Computed values

## amorphous Ga-Zn oxide (Ga:Zn = 5:1), Ga atom (bonded to 4 O at 1.83 to 1.87 Å) (the 3rd highest in coupling of 3 such), defect-free, quenched sample 7
r2SCAN with semicore states results
remark: such values missed their lab check; a learned potential made the glass
⁷¹Ga C_Q: -12.5 MHz

## amorphous 1:4:1 indium-gallium-zinc oxide, Ga atom (bonded to 4 O; 3.60 Å from the defect) at interstitial H (charge -1; as a hydroxyl; nearest metals Ga at 2.2 Å, Ga at 2.7 Å, Ga at 2.7 Å, Ga at 2.8 Å and In at 3.0 Å)
LAK on r2SCAN geometries results
remark: such values missed their lab check; a learned potential made the glass; metals trap two of the electrons, and in HSE06 such forms are almost never as stable as charge +1; includes a lasting rearrangement of the glass; the sign means little, as η is near 1
⁷¹Ga C_Q: 7.7 MHz

## amorphous Ga₂O₃ (a-Ga₂O₃), Ga atom (bonded to 4 O at 1.82 to 1.89 Å) (the 3rd highest in coupling of 4 such), pristine structure from quench run 8
r2SCAN with semicore states results
remark: such values missed their lab check; a learned potential made the glass; the sign means little, as η is near 1
⁷¹Ga C_Q: 13.4 MHz

## amorphous In-Ga oxide (In:Ga = 2:1), Ga atom (bonded to 4 O; 2.83 Å from the defect) at interstitial H (charge -1; as a hydroxyl; nearest metals Ga at 2.4 Å, In at 2.7 Å, In at 2.8 Å, Ga at 2.8 Å and In at 3.0 Å)
LAK on r2SCAN geometries results
remark: such values missed their lab check; a learned potential made the glass; it may ionize in a larger cell; metals trap two of the electrons, and in HSE06 such forms are almost never as stable as charge +1
⁷¹Ga C_Q: 29.1 MHz

## amorphous In-Ga oxide (In:Ga = 1:5), Ga atom (bonded to 4 O; 3.51 Å from the defect) at an O vacancy (charge 0; the missing O was bonded to 1 In and 2 Ga; nearest metals Ga at 1.4 Å, In at 1.7 Å, Ga at 2.6 Å, Ga at 3.5 Å and Ga at 3.5 Å)
LAK on r2SCAN geometries results
remark: such values missed their lab check; a learned potential made the glass; includes a lasting rearrangement of the glass
⁷¹Ga C_Q: 16.6 MHz

## amorphous In-Ga-Zn oxide (In:Ga:Zn = 2:1:3), Ga atom (neighbours O at 1.85, 1.86 and 1.90 Å; H at 1.57 Å; nearest metal Zn at 3.03 Å; 1.57 Å from the defect) at an O vacancy holding one H (charge +1; as H on metal; the missing O was bonded to 1 Ga and 2 Zn; nearest metals Ga at 1.8 Å, Zn at 1.9 Å, Zn at 2.1 Å, Zn at 2.9 Å and Ga at 3.3 Å)
HSE06 on r2SCAN geometries results
remark: such values missed their lab check; a learned potential made the glass
⁷¹Ga C_Q: 18.6 MHz
quadrupolar asymmetry parameter ηQ: 0.81

## amorphous In-Ga-Zn oxide (In:Ga:Zn = 2:1:1), Ga atom (neighbours O at 1.86, 1.91, 1.96 and 1.97 Å; H at 1.79 Å; nearest metal Zn at 2.88 Å; 1.7 Å from the defect) at an O vacancy holding two H (charge +2; as one H on metal and a hydroxyl; the missing O was bonded to 1 In, 2 Ga and 1 Zn; nearest metals Ga at 1.7 Å, Zn at 2.0 Å, In at 2.2 Å, Ga at 2.9 Å and In at 3.8 Å)
HSE06 on r2SCAN geometries results
remark: such values missed their lab check; a learned potential made the glass
⁷¹Ga C_Q: 29.1 MHz
quadrupolar asymmetry parameter ηQ: 0.06

## amorphous In-Ga mixed oxide with a molar In-to-Ga ratio of 1:2, Ga atom (bonded to 5 O at 1.84 to 2.02 Å), pristine structure from quench run 5
r2SCAN with semicore states results
remark: such values missed their lab check; a learned potential made the glass
⁷¹Ga C_Q: -9.9 MHz

## amorphous Ga-Zn mixed oxide with a molar Ga-to-Zn ratio of 2:1, Ga atom (bonded to 4 O at 1.81 to 1.87 Å) (the lower in coupling of 2 such), pristine structure from quench run 7
LAK on r2SCAN geometries results
remark: such values missed their lab check; a learned potential made the glass; the sign means little, as η is near 1
⁷¹Ga C_Q: 8.3 MHz

## amorphous Ga-Zn mixed oxide with a molar Ga-to-Zn ratio of 1:1, Ga atom (bonded to 4 O; 3.26 Å from the defect) at an O vacancy holding one H (charge -1; as H on metal; the missing O was bonded to 2 Ga and 1 Zn; nearest metals Zn at 1.7 Å, Ga at 1.7 Å, Ga at 2.1 Å, Zn at 3.4 Å and Ga at 3.5 Å)
DFT-r2SCAN results
remark: such values missed their lab check; a learned potential made the glass; metals trap two of the electrons
⁷¹Ga C_Q: -17.5 MHz
quadrupolar asymmetry parameter ηQ: 0.10

## amorphous 1:2:1 indium-gallium-zinc oxide, Ga atom (bonded to 4 O at 1.82 to 1.87 Å), pristine structure from quench run 5
r2SCAN with semicore states results
remark: such values missed their lab check; a learned potential made the glass
⁷¹Ga C_Q: 18.4 MHz

## a-InGaZnO₄ (cooling rate 270 K/ps), Ga atom (with a share of the trapped electrons; neighbours O at 1.84, 1.93 and 1.98 Å; nearest metal Zn at 2.71 Å; 1.69 Å from the defect) at an O vacancy holding one H (charge -1; as H on metal; the missing O was bonded to 1 In, 1 Ga and 2 Zn; nearest metals Ga at 1.7 Å, Zn at 1.9 Å, In at 2.1 Å, Zn at 2.2 Å and Zn at 3.4 Å)
LAK on r2SCAN geometries results
remark: such values missed their lab check; a learned potential made the glass; metals trap two of the electrons, and in HSE06 such forms are almost never as stable as charge +1
⁷¹Ga C_Q: 22.8 MHz
quadrupolar asymmetry parameter ηQ: 0.30

## amorphous 1:3:2 indium-gallium-zinc oxide, Ga atom (bonded to 4 O at 1.80 to 1.86 Å) (the lower in coupling of 2 such), pristine structure from quench run 6
r2SCAN with semicore states results
remark: such values missed their lab check; a learned potential made the glass
⁷¹Ga C_Q: -11.2 MHz

## amorphous Ga-Zn oxide (Ga:Zn = 1:2), Ga atom (bonded to 4 O at 1.81 to 1.88 Å) (the lower in coupling of 2 such), defect-free, quenched sample 3
r2SCAN with semicore states results
remark: such values missed their lab check; a learned potential made the glass
⁷¹Ga C_Q: -12.6 MHz

## amorphous 5:1:6 indium-gallium-zinc oxide, Ga atom (bonded to 4 O; 3.84 Å from the defect) at an O vacancy holding one H (charge -1; as H on metal; the missing O was bonded to 4 Zn; nearest metals Zn at 1.8 Å, Zn at 1.9 Å, Zn at 2.1 Å, Zn at 2.1 Å and Ga at 3.5 Å)
LAK on r2SCAN geometries results
remark: such values missed their lab check; a learned potential made the glass; it may ionize in a larger cell; metals trap two of the electrons, and in HSE06 such forms are almost never as stable as charge +1
⁷¹Ga C_Q: 7.6 MHz

## amorphous In-Ga mixed oxide with a molar In-to-Ga ratio of 1:1, Ga atom (with a share of the trapped electrons; neighbours O at 1.90, 1.90, 2.02 and 2.18 Å; nearest metal In at 2.65 Å; 1.71 Å from the defect) at an O vacancy with one H 3.3 Å away (charge -1; as H on metal; the missing O was bonded to 1 In and 2 Ga; the metals nearest to the vacant site are In at 1.5 Å, Ga at 1.7 Å, Ga at 2.7 Å, Ga at 3.5 Å and In at 3.7 Å)
HSE06 on r2SCAN geometries results
remark: such values missed their lab check; a learned potential made the glass; metals trap two of the electrons, and in HSE06 such forms are almost never as stable as charge +1
⁷¹Ga C_Q: 12.7 MHz
quadrupolar asymmetry parameter ηQ: 0.41

## amorphous 2:3:1 indium-gallium-zinc oxide, Ga atom (bonded to 4 O; to 5 O without the defect; 3.02 Å from the defect) at an O vacancy (charge +2; the missing O was bonded to 2 Ga and 1 Zn; nearest metals Zn at 2.2 Å, In at 2.5 Å, Ga at 2.7 Å, Ga at 3.0 Å and Zn at 3.2 Å)
DFT-r2SCAN results
remark: such values missed their lab check; a learned potential made the glass
⁷¹Ga C_Q: 17.7 MHz
quadrupolar asymmetry parameter ηQ: 0.57

## amorphous In-Ga oxide (In:Ga = 3:1), Ga atom (neighbours O at 1.84, 1.87, 1.91, 2.01 and 2.10 Å; nearest metal In at 3.04 Å; 2.38 Å from the defect) at an O vacancy (charge +2; the missing O was bonded to 3 In and 1 Ga; nearest metals In at 2.1 Å, Ga at 2.4 Å, In at 2.5 Å, In at 2.7 Å and Ga at 3.3 Å)
HSE06 on r2SCAN geometries results
remark: such values missed their lab check; a learned potential made the glass
⁷¹Ga C_Q: -18.9 MHz
quadrupolar asymmetry parameter ηQ: 0.56

## amorphous In-Ga-Zn oxide (In:Ga:Zn = 3:2:1), Ga atom (bonded to 6 O; to 5 O without the defect; 2.46 Å from the defect) at interstitial H (charge -1; as a hydroxyl; nearest metals Zn at 2.4 Å, Ga at 2.4 Å, Ga at 2.5 Å, Ga at 2.7 Å and In at 2.9 Å)
HSE06 on r2SCAN geometries results
remark: such values missed their lab check; a learned potential made the glass; metals trap two of the electrons, and in HSE06 such forms are almost never as stable as charge +1; includes a lasting rearrangement of the glass
⁷¹Ga C_Q: 4.2 MHz

## amorphous Ga-Zn mixed oxide with a molar Ga-to-Zn ratio of 1:5, Ga atom (bonded to 4 O; 2.95 Å from the defect) at an O vacancy holding one H (charge +1; as H on metal; the missing O was bonded to 4 Zn; nearest metals Zn at 1.9 Å, Zn at 2.0 Å, Zn at 2.0 Å, Zn at 2.4 Å and Zn at 3.1 Å)
DFT-r2SCAN results
remark: such values missed their lab check; a learned potential made the glass
⁷¹Ga C_Q: 12.3 MHz
quadrupolar asymmetry parameter ηQ: 0.46